DFT results

LuAc3O4Se2 in Cm, No. 8 by r2SCAN+D3(BJ) → calculated energy gap 2.5 eV
B2 CoAl in Pm-3m by DFT-r2SCAN → volumetric mass density 6.354 g/cm³, mean NN distance 2.443 Å, average distance from Co to its 8 nearest neighbors 2.443 Å [experiment: density = 6.04 g/cm³ (cubic, theoretical density)]
ZnHf4N2S in P-6m2, No. 187 by DFT-PBEsol → room-temperature resistivity 42 μΩ-cm
Ag3NaSiSe4 in P-43m, No. 215 by DFT-r2SCAN (remark: doubtful) → average electron effective mass 0.48 m0